Task: estimate the ωB97M-V/SMD//B3LYP-D4 result for the aqueous Sn(OH)F2-OSn(OH)3 + HF + H3O⁺ reaction (Sn–O cleavage, SnO2 cluster model) (3 further explicit waters, etchant at 1 mol/L, its parts already together, a path on which the metal first binds the new group) (remark: this method missed its lab check; the change with temperature is unreliable; the metal has fewer neighbors than in many solids, so may react far more easily than its film; the metal may hold too few waters; ωB97M-V's barriers on metals are below measured ones; forms with a further bridge, which can be much lower, were left out).
Answer: ΔG‡ at 80 °C (maximum rise in G from the reactants or any prior minimum) 67.0 kJ/mol and log10(k_Eyring/s⁻¹) per bond at 80 °C with 1 mol/L pre-associated etchant 3.0

Task: estimate the ωB97M-V/SMD//B3LYP-D4 result for the cleavage of the Si-N bond in SiH3-NHSiH3 (a model cluster for hydrogen-rich silicon nitride or polysilazane) by aqueous H3PO4 (3 further explicit waters, etchant at 1 mol/L, associative path) (remark: this method missed its lab check; the change with temperature is unreliable; rough, as its top isn't a saddle; ωB97M-V's Si-N barriers are far below those from measured etch rates).
Answer: ΔG‡ at 80 °C (maximum rise in G from the reactants or any prior minimum) 65.2 kJ/mol, log10 of the per-bond transition state theory rate in s⁻¹ at 80 °C in 1 M etchant 3.2, ΔG‡ at 160 °C (maximum rise in G from the reactants or any prior minimum) 81.2 kJ/mol and log10 of the per-bond transition state theory rate in s⁻¹ at 160 °C in 1 M etchant 3.2